- interstitially incorporated Ga in amorphous Al3O3N, charge state q = +1, arithmetic mean over cells: r2SCAN+rVV10 on r2SCAN geometries (remark: not checked against measurements; a learned potential made the glass; a lower path may be missing) diffusion barrier for 10 Å of travel starting at the global-minimum site 3.01 eV
- interstitially incorporated Ir in amorphous ZrO2, charge state q = +1, arithmetic mean over cells: HSE06 on r2SCAN geometries (remark: not checked against measurements; a learned potential made the glass; a saddle is unconfirmed) diffusion barrier for 10 Å of travel starting at the global-minimum site 3.30 eV
- added Ir atom in borophosphosilicate glass, 3 B + 2 P per 14 Si, charge state q = 0, arithmetic mean over cells: r2SCAN+rVV10 on r2SCAN geometries (remark: not checked against measurements; the glass is a bond-switching model) diffusion barrier for 10 Å of travel starting at the global-minimum site 2.55 eV
- interstitially incorporated Ag in amorphous AlN, charge state q = +1, arithmetic mean over cells: DD-PBE0 on r2SCAN geometries (remark: not checked against measurements; a learned potential made the glass; a lower path may be missing) diffusion barrier for 10 Å of travel starting at the global-minimum site 2.83 eV
- interstitially incorporated Zn in amorphous Ta3N5, charge state q = +2, arithmetic mean over cells: HSE06 on r2SCAN geometries (remark: not checked against measurements; a learned potential made the glass; a lower path may be missing) diffusion barrier for 10 Å of travel starting at the global-minimum site 2.94 eV
- interstitially incorporated Ti in amorphous HfSiO4, charge state q = 0, arithmetic mean over cells: r²SCAN (remark: not checked against measurements; a learned potential made the glass; charge or spin leaves the guest in some cells) diffusion barrier for 10 Å of travel starting at the global-minimum site 2.13 eV
- interstitially incorporated La in amorphous MgAl2O4, charge state q = +3, arithmetic mean over cells: r²SCAN (remark: not checked against measurements; a learned potential made the glass; a lower path may be missing) diffusion barrier for 10 Å of travel starting at the global-minimum site 4.39 eV
- interstitial Hf in a-SiN:H with 20 at.% H, charge state q = 0, arithmetic mean over cells: r2SCAN+rVV10 on r2SCAN geometries (remark: not checked against measurements; the glass is a bond-switching model; a saddle is unconfirmed; a lower path may be missing; charge or spin leaves the guest in some cells; an electronic state is unsure; the glass settles at the lowest site, which raises the barrier) diffusion barrier for 10 Å of travel starting at the global-minimum site 6.42 eV
- an extra Ag atom in phosphosilicate glass with one P to eight Si, charge 0, mean over cells: PBEsol on r2SCAN geometries (remark: not checked against measurements; the glass is a bond-switching model) diffusion barrier for 10 Å of travel starting at the global-minimum site 0.71 eV